CsK2GaCl6 (Fm-3m); PBE+D4 (remark: doubtful: it includes the strain energy of another functional's geometry); energy of mixing from Cs3GaCl6 and K3GaCl6 in the Fm-3m structure: 57.88 meV/atom